{"formula": "the aqueous cleavage of the Si-As bond of Si(OH)3-AsH2 (a cluster model of arsenic-doped silicon) by water", "case": "3 further explicit waters, in pure water, associative path", "xc": "LC-ωPBE-D3(BJ)/SMD//B3LYP-D4", "remark": "this method missed its lab check; in ωB97M-V/SMD it lies below a neighboring minimum, so is no barrier from that side", "Gibbs free energy of the first transition state (Si-O bond formation) relative to the separated reactants at 25 °C [kJ/mol]": 62.1, "TS3 Gibbs energy vs. free reactants (2 H transfers, 25 °C) [kJ/mol]": 64.6}
{"formula": "β-phase Si3N4 (0001) surface with areal densities of 6.0 NH2/nm² and 6.0 NH/nm²", "case": "band of the symmetric N-H stretch of weakly hydrogen-bonded NH2 bonded to Si (5 modes per cell) at the reacting site before the step Mo(CO)6 → Mo(CO)5* + CO, 1.5 nm² cell", "xc": "r2SCAN+rVV10", "remark": "not checked against measurements", "IR intensity per cell with the field normal to the surface [km/mol]": 0.0}
{"formula": "the gas-phase reaction ScBr3 + H2O → ScBr2(OH) + HBr", "xc": "PBE0-D3(BJ)", "transition-state imaginary wavenumber (magnitude) [cm⁻¹]": 100, "internuclear distance of the partially broken O-H bond in the activated complex [angstrom]": 2.175, "internuclear distance of the partially broken Sc-Br bond in the activated complex [angstrom]": 2.819, "internuclear distance of the partially formed Br-H bond in the activated complex [angstrom]": 1.440, "internuclear distance of the partially formed Sc-O bond in the activated complex [angstrom]": 1.860}
{"formula": "amorphous In-Zn oxide (In:Zn = 1:2)", "case": "Zn atom (bonded to 4 O; 2.44 Å from the defect) at interstitial H (charge +1; as a hydroxyl; nearest metals Zn at 2.4 Å, Zn at 2.6 Å, Zn at 2.6 Å, In at 2.7 Å and In at 2.8 Å)", "xc": "r²SCAN", "remark": "not checked against measurements; a learned potential made the glass; without the cell's charged background, about 0.2 eV higher per unit of positive charge; with the core hole its sign may differ", "initial-state Zn 1s core-level shift (CLS) from the mean Zn binding energy in the defect-free film [eV]": 0.71, "Zn 1s binding energy shift in the initial-state approximation, relative to the same atom without the defect [eV]": 0.08}
{"formula": "the reaction Al(CH3)Cl* → Al(CH3)* + Cl* on Ru(0001)", "xc": "r2SCAN+rVV10//rev-vdW-DF2", "remark": "the same calculation in rev-vdW-DF2 missed its lab check", "reaction barrier measured from the adsorbed reactant [eV]": 0.00}
{"formula": "wurtzite BeO, 180° domain wall, (10-10) wall plane", "case": "the zigzag inversion boundary IDB*, at +4% biaxial strain across the polar axis", "xc": "HSE06 on r2SCAN+rVV10 geometries", "remark": "not checked against measurements", "DW energy [mJ/m²]": 174.4, "domain-wall sideways-motion barrier per unit area (entire wall advancing one step) [mJ/m²]": 424.4}
{"formula": "amorphous multicomponent oxide with In, Ga and Zn cations in a mole ratio of 1:3:2", "case": "O atom (bonded to 3 Ga; 3.05 Å from the defect) at an O vacancy (charge 0; the missing O was bonded to 2 In and 1 Ga; nearest metals Ga at 1.6 Å, In at 1.7 Å, In at 2.2 Å, Zn at 2.7 Å and Ga at 2.7 Å)", "xc": "LAK on r2SCAN geometries", "remark": "such values missed their lab check; a learned potential made the glass", "¹⁷O quadrupolar coupling constant C_Q [MHz]": 4.57}
{"formula": "the gas-phase ion-pair formation e⁻ + MoOCl(OEt) → MoCl(OEt)⁺ + O⁻ + e⁻", "xc": "ωB97M-V//ωB97X-D3(BJ)", "remark": "not checked against measurements", "thermochemical threshold at 0 K [eV]": 12.49}